Calculated properties

transition-state theory on rev-vdW-DF2//r2SCAN+rVV10 (no better than guessing on published processes) predicts that the initial uptake of HfCl4 after the inhibitor aniline (100 Pa; a full layer wherever it stays) on disordered RuO2 layer on Ru(0001), with 3.8 OH per nm² (a model of ruthenium's native oxide) versus amorphous SiO2 with 4.1 OH per nm² (precursor pressure at the surface 10 Pa) (remark: this method missed its lab check on sticking probabilities; first steps on ideal surfaces, not a film's selectivity; one patch of a glass that a learned potential made; the limits are for a further step that takes 1 s or no time; the slab has a lower form; this approach missed its lab check on selectivity; uptake on oxidised Ru is rough) has a lower limit of log10 of the uptake rate on oxidised Ru over that on SiO2 (150 °C) of -18.5, a lower limit of log10 of the uptake rate on oxidised Ru over that on SiO2 (250 °C) of -15.9, a lower limit of log10 of the uptake rate on oxidised Ru over that on SiO2 (350 °C) of -15.5, a upper limit of log10 of the uptake rate on oxidised Ru over that on SiO2 (150 °C) of -14.3, a upper limit of log10 of the uptake rate on oxidised Ru over that on SiO2 (250 °C) of -12.2 and a upper limit of log10 of the uptake rate on oxidised Ru over that on SiO2 (350 °C) of -10.5.